Within DFT-r2SCAN, BaAs2Bi (C2/m) (remark: doubtful: the gap is so narrow that the bands may be inverted) is found to have a mh* (harmonic average over directions) of 0.772 m_e. HfSn3S7Se (P3m1) was studied in r2SCAN+rVV10, where its mh* (harmonic average over directions) equals 0.549 m_e.